VCu<sub>2</sub>, (101) film, ~10 Å thick ({331} of the parent cubic lattice), outermost Cu replaced by Ag by PBEsol+DMFT -> max. long-lived d moment (PM state) 1.117 μB, maximum short-time (τ = 0) d-shell moment 2.278 μB, quasi-particle mass in units of the bare band mass 1.636
Ti3AlN2 (P63/mmc), Mo substituting for Ti (6-fold site), 1 in 24 by PBEsol+DMFT -> max. long-lived d moment (PM state) 0.133 μB, maximum short-time (τ = 0) d-shell moment 1.617 μB
CuSiO3 (Pmma), Mg substituting for Si, 1 in 8 by PBEsol+DMFT (remark: not the ground state) -> max. long-lived d moment (PM state) 0.900 μB, maximum short-time (τ = 0) d-shell moment 0.959 μB
CaCr<sub>2</sub>Se<sub>4</sub> (P2/m, no. 10) by PBEsol+DMFT -> max. long-lived d moment (PM state) 3.263 μB, maximum short-time (τ = 0) d-shell moment 3.464 μB
YFeGe<sub>2</sub> (R-3m, no. 166) by PBEsol+DMFT (remark: not the ground state) -> max. long-lived d moment (PM state) 1.000 μB, maximum short-time (τ = 0) d-shell moment 1.962 μB
Ti<sub>4</sub>Co<sub>3</sub>Pd (C2/m, no. 12) by PBEsol+DMFT -> max. long-lived d moment (PM state) 0.401 μB, maximum short-time (τ = 0) d-shell moment 1.640 μB, quasi-particle mass in units of the bare band mass 1.482
Co<sub>2</sub>FeAl (Fm-3m, no. 225) by PBEsol+DMFT -> max. long-lived d moment (PM state) 2.544 μB, maximum short-time (τ = 0) d-shell moment 2.761 μB
CuPbF6 (P-1) by PBEsol+DMFT -> max. long-lived d moment (PM state) 0.944 μB, maximum short-time (τ = 0) d-shell moment 0.984 μB